Calculated properties

* ordered Hf0.25Ti0.75O2 [Cm]: GGA-PBEsol a-axis lattice constant 12.43 Å, lattice parameter b 3.798 Å, cell parameter along the c axis 6.633 Å, crystal density 4.994 g/cc, mean nearest-neighbor separation 1.877 Å, lattice angle β of the conventional cell 107.1 degrees
* Ni-Cu-In compound NiCuIn [P3m1]: GGA-PBEsol a-axis lattice constant 4.269 Å, cell parameter along the c axis 10.60 Å, crystal density 9.416 g/cc, mean nearest-neighbor separation 2.555 Å, shortest Cu–neighbor distance in the first coordination shell 2.578 Å, longest Cu–X distance (X = first-shell neighbor) 3.104 Å
* NaCl-type sodium iodide: GGA-PBEsol a-axis lattice constant 6.405 Å, crystal density 3.789 g/cc, mean nearest-neighbor separation 3.202 Å, shortest I–neighbor distance in the first coordination shell 3.202 Å, longest I–X distance (X = first-shell neighbor) 3.202 Å [expt.: a = 6.473 Å (rocksalt, 298 K), density = 3.667 g/cm³ (cubic, 298 K)]
* MoPBr [P-6m2], at 1.5 GPa: PBE+D3(BJ) a-axis lattice constant 3.169 Å, cell parameter along the c axis 12.07 Å, crystal density 6.545 g/cc, mean nearest-neighbor separation 2.528 Å, shortest Mo–neighbor distance in the first coordination shell 2.432 Å, longest Mo–X distance (X = first-shell neighbor) 2.623 Å
* lanthanum silver zinc antimonide La2AgZnSb4 [P-4m2], (001) biaxial strain, ε = -2%: r²SCAN a-axis lattice constant 4.349 Å, cell parameter along the c axis 11.07 Å, crystal density 7.442 g/cc, mean nearest-neighbor separation 3.007 Å, shortest La–neighbor distance in the first coordination shell 3.301 Å, longest La–X distance (X = first-shell neighbor) 3.708 Å
* Mn2Fe2PdNi11 [Amm2]: GGA-PBEsol a-axis lattice constant 3.524 Å, lattice parameter b 14.16 Å, cell parameter along the c axis 7.073 Å, crystal density 9.161 g/cc, mean nearest-neighbor separation 2.450 Å, shortest Fe–neighbor distance in the first coordination shell 2.444 Å
* LiAgGeS3 [P21], (001) biaxial strain, ε = -1%: GGA-PBE a-axis lattice constant 6.762 Å, lattice parameter b 6.309 Å, cell parameter along the c axis 6.942 Å, crystal density 3.629 g/cc, mean nearest-neighbor separation 2.301 Å, shortest Li–neighbor distance in the first coordination shell 2.405 Å
* Na3Cl2I [P-3m1]: GGA-PBE a-axis lattice constant 4.226 Å, cell parameter along the c axis 10.35 Å, crystal density 2.767 g/cc, mean nearest-neighbor separation 2.949 Å, shortest Na–neighbor distance in the first coordination shell 2.906 Å, longest Na–X distance (X = first-shell neighbor) 3.167 Å